First-principles data

| compound | symmetry | system | theory | remark | result |
|---|---|---|---|---|---|
| Pd2PtSn | P4/mmm | -3% biaxial strain parallel to (001) | HSE06 | without LO-TO splitting | top optical phonon 223 cm⁻¹ |
| ordered Mo0.75W0.25N | P-6m2 | +1.6% uniaxial strain parallel to [11-20] | PBEsol | without LO-TO splitting | top optical phonon 587 cm⁻¹ |
| Cs3Cu3As2 | R-3m | - | PBEsol | - | hole mass (harmonic mean over directions) 0.929 m_e; shear modulus (Hill average) 8.04 GPa; Young's modulus (Hill average) 21.58 GPa; elastic constant C11 34.78 GPa; elastic constant C12 12.07 GPa; elastic constant C13 17.50 GPa |
| Al8PAs5Sb2 | R3m | - | PBEsol | - | mean electron mass 0.34 electron masses |
| BeAg2GeTe3Se | P1 | +1.5% biaxial strain parallel to (001) | HSE06 | - | volume 28 Å³ per atom |
| HfZn2Sb | I-4m2 | - | r2SCAN | - | resistivity from phonons at 300 K (in the basal plane) 20.34 μΩ cm; resistivity from phonons at 300 K (along c) 33.56 μΩ cm; electron-phonon coupling constant λ 0.381; electrons' mean free path at 300 K 7.690 nm |
| In2Si4O11 | P-1 | - | rVV10 | - | energy of formation -2.3 eV per atom |
| Sn2As2STe4 | P-3m1 | same cell size and shape as Sn2Sb2STe4 | LDA | - | lowest optical phonon at the zone centre (negative if imaginary) -60.28 cm⁻¹ |
| K4HCl2Br | P2/m | - | r2SCAN | without LO-TO splitting | top optical phonon 470 cm⁻¹ |
| LaPdCuGa | R3m | - | MACE-MPA-0 (machine-learned potential) | - | energy of formation -0.6 eV per atom |
| Y4AsS3 | I4/mmm | - | optB88-vdW | - | energy of formation -2.2 eV per atom |
| Mg3HgO4 | Pmm2 | - | LDA | - | density of states within about 0.2 eV of the Fermi level 0.039 states/eV per atom |
| Te2P2Se | R-3m | - | MACE-MPA-0+D3(BJ) (machine-learned potential) | - | shear modulus (Hill average) 20.13 GPa; Young's modulus (Hill average) 51.38 GPa; elastic constant C11 72.17 GPa; elastic constant C12 22.72 GPa; elastic constant C13 24.80 GPa; elastic constant C33 56.83 GPa |
| Mn2CoZn | P4mm | - | PBEsol | doubtful: two programs disagree under PBEsol; without LO-TO splitting | top optical phonon 274 cm⁻¹ |
| ZrMnCoGe | F-43m | -3% biaxial strain parallel to (001) | SevenNet-0 (machine-learned potential) | without LO-TO splitting | top optical phonon 217 cm⁻¹ |
| CaScSb | P4/nmm | - | HSE12s | - | density of states within about 0.2 eV of the Fermi level 0.427 states/eV per atom |